At the MACE-MPA-0 (machine-learned potential) level, L10-ordered MnGa (ε<sub>biax</sub> = +1.5% in the (001) plane) shows an E<sub>strain</sub> of 2.284 meV per atom and an average of the two in-plane principal stresses (tension taken as positive) of 1.712 GPa.

According to PBEsol, NiFe in R-3m, no. 166 (ε<sub>biax</sub> = +1% in the (0001) plane) (remark: doubtful) has an E<sub>strain</sub> of 2.569 meV per atom.

At the PET-OMAD-S (machine-learned potential) level, rock-salt hafnium monocarbide in Fm-3m, no. 225 (ε<sub>biax</sub> = +1% in the (001) plane) shows an E<sub>strain</sub> of 4.045 meV per atom and an average of the two in-plane principal stresses (tension taken as positive) of 5.249 GPa.

According to PBEsol, PdPtSi<sub>2</sub> in P2<sub>1</sub>/m, no. 11 (-1.5% [010] uniaxial strain, lateral dimensions fixed) has an E<sub>strain</sub> of 2.606 meV per atom and an axial stress under uniaxial loading (tensile positive) of -3.632 GPa.

At the PET-OMat-S (machine-learned potential) level, gamma′-Fe<sub>4</sub>C (+1.6% uniaxial strain parallel to [110]) shows an E<sub>strain</sub> of 0.838 meV per atom and an axial stress under uniaxial loading (tensile positive) of 1.543 GPa.

According to PET-OMat-S (machine-learned potential), SnSiGe2 in P3m1 (+0.75% biaxial strain in the (0001) plane) has an E<sub>strain</sub> of 1.150 meV per atom and an average of the two in-plane principal stresses (tension taken as positive) of 0.951 GPa.

At the PBEsol level, LaYO3 in P3m1 (-1.5% biaxial strain in the (10-10) plane) shows an E<sub>strain</sub> of 2.402 meV per atom and an average of the two in-plane principal stresses (tension taken as positive) of -1.691 GPa.

According to PBEsol, LaBi2 in Cmce (+1% biaxial strain in the (010) plane) has an E<sub>strain</sub> of 1.895 meV per atom and an average of the two in-plane principal stresses (tension taken as positive) of 1.045 GPa.

At the PET-OMAD-S (machine-learned potential) level, lutetium tantalate in P2/c, no. 13 (ε<sub>biax</sub> = +1.5% in the (001) plane) shows an E<sub>strain</sub> of 3.443 meV per atom and an average of the two in-plane principal stresses (tension taken as positive) of 2.934 GPa.

At the rigid-ion Morse (force field) level, MgZnO<sub>2</sub> in Cm, no. 8 (ε<sub>biax</sub> = +1% in the (010) plane, all other strains zero) shows an E<sub>strain</sub> of 2.003 meV per atom and an average of the two in-plane principal stresses (tension taken as positive) of 2.670 GPa.

At the PET-OMAD-S+D3(BJ) (machine-learned potential) level, CsLuS<sub>2</sub> in P6<sub>3</sub>/mmc, no. 194 (ε<sub>biax</sub> = +3% in the (0001) plane) shows an E<sub>strain</sub> of 10.55 meV per atom and an average of the two in-plane principal stresses (tension taken as positive) of 2.063 GPa.

At the PET-OMAD-S (machine-learned potential) level, InScN<sub>2</sub> in Pna2<sub>1</sub>, no. 33 (-1.2% uniaxial strain parallel to [100]) shows an E<sub>strain</sub> of 0.691 meV per atom and an axial stress under uniaxial loading (tensile positive) of -1.311 GPa.

According to LDA, WMoSe<sub>4</sub> in P-6m2, no. 187 (-1.5% uniaxial strain parallel to [0001]) has an E<sub>strain</sub> of 1.036 meV per atom and an axial stress under uniaxial loading (tensile positive) of -0.930 GPa.

According to PET-OMAD-S (machine-learned potential), GaAl<sub>2</sub>P<sub>3</sub> in P3m1, no. 156 (ε<sub>biax</sub> = -1.5% in the (11-20) plane, all other strains zero) has an E<sub>strain</sub> of 5.735 meV per atom and an average of the two in-plane principal stresses (tension taken as positive) of -3.109 GPa.

At the MACE-MPA-0 (machine-learned potential) level, zinc-blende gallium(III) nitride in F-43m, no. 216 (+1% uniaxial strain parallel to [111]) shows an E<sub>strain</sub> of 1.244 meV per atom and an axial stress under uniaxial loading (tensile positive) of 3.413 GPa.

At the r2SCAN+D3(BJ) level, WMo3S8 in Pmm2 (-1% biaxial strain in the (010) plane) shows an E<sub>strain</sub> of 3.646 meV per atom and an average of the two in-plane principal stresses (tension taken as positive) of -3.114 GPa.

According to PET-MAD-S 1.6+D3(BJ) (machine-learned potential), Ga<sub>3</sub>P<sub>2</sub>Sb in I-4m2, no. 119 (ε<sub>biax</sub> = -3% in the (110) plane) has an E<sub>strain</sub> of 15.22 meV per atom and an average of the two in-plane principal stresses (tension taken as positive) of -3.736 GPa.

At the PBE level, a nanosheet of carbon (both in-plane lattice constants changed by +0.5%) (remark: doubtful: it includes the strain energy of another functional's geometry) shows an E<sub>strain</sub> of -1.200 meV per atom.

According to PET-OMAD-S (machine-learned potential), Ti<sub>6</sub>InPb in P-6m2, no. 187 (ε<sub>biax</sub> = -2% in the (11-20) plane) has an E<sub>strain</sub> of 1.786 meV per atom and an average of the two in-plane principal stresses (tension taken as positive) of -1.521 GPa.

At the LAK level, Mn<sub>2</sub>ZrTiO<sub>6</sub> in R3, no. 146 (ε<sub>biax</sub> = -0.75% in the (0001) plane) (remark: doubtful: it includes the strain energy of another functional's geometry) shows an E<sub>strain</sub> of 12.27 meV per atom.

According to MACE-MPA-0 (machine-learned potential), niobium dioxide in I4<sub>1</sub>/amd, no. 141 (+3% [001] uniaxial strain, lateral dimensions fixed) has an E<sub>strain</sub> of 7.249 meV per atom and an axial stress under uniaxial loading (tensile positive) of 6.175 GPa.

At the PET-OMAD-S (machine-learned potential) level, K<sub>3</sub>TaO<sub>8</sub> in I-42m, no. 121 (ε<sub>biax</sub> = +0.8% in the (001) plane) shows an E<sub>strain</sub> of 0.598 meV per atom and an average of the two in-plane principal stresses (tension taken as positive) of 0.785 GPa.

According to SevenNet-0 (machine-learned potential), CoNi<sub>3</sub>Si<sub>8</sub> in Pm-3m, no. 221 (ε<sub>biax</sub> = -0.5% in the (001) plane) has an E<sub>strain</sub> of 0.111 meV per atom and an average of the two in-plane principal stresses (tension taken as positive) of -0.281 GPa.

According to PET-MAD-S 1.6 (machine-learned potential), Ga<sub>4</sub>N<sub>2</sub>PAs in I-42m, no. 121 (ε<sub>biax</sub> = +3% in the (110) plane) has an E<sub>strain</sub> of 19.73 meV per atom and an average of the two in-plane principal stresses (tension taken as positive) of 6.200 GPa.

At the PET-OMat-S (machine-learned potential) level, monoclinic zirconium dioxide (ε<sub>biax</sub> = -2.25% in the (010) plane) shows an E<sub>strain</sub> of 8.270 meV per atom and an average of the two in-plane principal stresses (tension taken as positive) of -4.980 GPa.

According to MACE-MPA-0 (machine-learned potential), MgZn2O3 in Cmc21 (+4.5% shear strain between [010] and [100]) has an E<sub>strain</sub> of 3.173 meV per atom and a τ of 1.828 GPa.

At the rSCAN level, 3C-silicon carbide (ε<sub>biax</sub> = +3% in the (111) plane, all other strains zero) shows an E<sub>strain</sub> of 33.79 meV per atom and an average of the two in-plane principal stresses (tension taken as positive) of 16.48 GPa.

At the MACE-MPA-0 (machine-learned potential) level, K<sub>3</sub>Cd<sub>2</sub>Cl<sub>7</sub> in I4/mmm, no. 139 (ε<sub>biax</sub> = -2.25% in the (100) plane) shows an E<sub>strain</sub> of 4.436 meV per atom and an average of the two in-plane principal stresses (tension taken as positive) of -1.082 GPa.

At the bond-order (force field) level, CdZn<sub>2</sub>Te<sub>3</sub> in C222<sub>1</sub>, no. 20 (ε<sub>biax</sub> = +2.25% in the (100) plane, all other strains zero) shows an E<sub>strain</sub> of 9.144 meV per atom and an average of the two in-plane principal stresses (tension taken as positive) of 2.094 GPa.

According to PET-OMAD-S+D3(BJ) (machine-learned potential), In<sub>2</sub>GaAsSb<sub>2</sub> in Imm2, no. 44 (+0.75% uniaxial strain parallel to [010]) has an E<sub>strain</sub> of 0.329 meV per atom and an axial stress under uniaxial loading (tensile positive) of 0.473 GPa.

At the PET-OMat-S (machine-learned potential) level, SrCaZrTiO6 in P4/n (+1.2% uniaxial strain along [110]) shows an E<sub>strain</sub> of 1.311 meV per atom and an axial stress under uniaxial loading (tensile positive) of 2.718 GPa.

According to GFN1-xTB (tight binding), fluorite-type cobalt disilicide (-1% uniaxial strain parallel to [111]) has an E<sub>strain</sub> of 0.671 meV per atom and an axial stress under uniaxial loading (tensile positive) of -1.602 GPa.